We ran PET-OMat-S (machine-learned potential) on a substitutional Li impurity at the Cu site (Li_Cu) (site 1 of 4) in hexagonal Cu10Sn3 (space group P63/m) (1/20 substitution) and found that its substitutional energy is -0.82 eV.
We ran mBEEF on a (100)-oriented tetragonal LuCuAs2 surface (space group P4/nmm) (5.7 Å thick) and found that its density of states within about 0.2 eV of the Fermi energy is 0.452 states/eV per atom.
We ran DFT-HSE06 on trigonal CsCdVCl6 (space group P312) (remark: doubtful) and found that its calculated maximum bandgap in the neighbourhood of the Fermi energy is 2.883 eV.
We ran DFT-r2SCAN on a (100)-oriented monoclinic Pb4S2SeTe surface (space group C2/m) (7.0 Å thick) and found that its mean NN distance is 2.769 Å, its vertical distance between the film's topmost and bottommost nuclei is 6.421 Å and its smallest interatomic separation is 2.535 Å.